First-principles data

crystal & symmetry & method & result \\
\hline
Cr-Ni-Rh compound CrNi6Rh2 & No. 12 & r²SCAN & plasma frequency 4.36 eV; rms Fermi velocity 2.65 ×10⁵ m/s; resistivity times mean free path 7.96 ×10⁻¹⁶ Ω m²; lowest plasma frequency 3.94 eV; highest plasma frequency 4.65 eV; resistivity times mean free path along best axis 7.47 ×10⁻¹⁶ Ω m² \\
Y2PS & R-3m & r²SCAN & mean Bader charge (Y) 1.81 e; mean Bader charge (P) -2.02 e; mean Bader charge (S) -1.59 e \\